Formula	Symmetry	Functional	Remark	Result
TaWRu6	P4/mmm	HSE06	-	calculated bandgap energy 0.00 eV
ordered WS₀.₂₅Te₁.₇₅	P3m1, trigonal	HISS+SOC	doubtful: the gap is so narrow that the bands may be crossed or inverted	calculated bandgap energy 0.06 eV
AlIrTa	I4mm, tetragonal	HSE06	-	B_0 228 GPa
I₄KRb₂Tl	P2/m, monoclinic	rev-vdW-DF2	doubtful	effective mass of electrons 0.50 m₀